Formula & Space group & System & Method & Remark & Net magnetic moment [μB/atom] \\
\hline
Y₂Co₂Ga & Cmmm & (100) surface, 5.6 Å film & PBEsol & - & 0.28 \\
Sr₄Mg₃Ag & - & film with its surfaces parallel to the (110) planes, about 11 Å thick (on the ordered crystal's own axes), with Eu for the outermost Sr & HSE06 & - & 0.97 \\
DyCuSb₂ & P4/nmm & - & LDA+U & - & 1.25 \\
FeCo₅Zn₂ & I4/mmm & - & MS1 & - & 1.35 \\
CaCo₄In₆ & I4̄2m & - & PBEsol & - & 0.28 \\
CrMn₂C & Cmcm & (110) surface, 7.6 Å film & PBEsol & doubtful & 0.56 \\
Gd₂Au₂Sn & P4/mbm & (100) surface, 3.9 Å film & MS0 & - & 3.02 \\
Rh3Co7 & Amm2 & - & GAM & - & 1.52 \\
KRuPb₂O₆ & P2₁/c & (010) surface, 12.5 Å film & PBEsol & - & 0.11 \\
CoOsF₆ & R3̄ & (112̄0) surface, 13.0 Å film & HSE06 & - & 0.62 \\
MnPt₄Pd₃ & I4/mmm & - & PBEsol & - & 0.59 \\
CaCoF4 & I41/a & (001) surface, 10.9 Å film & r²SCAN+rVV10 & - & 0.50 \\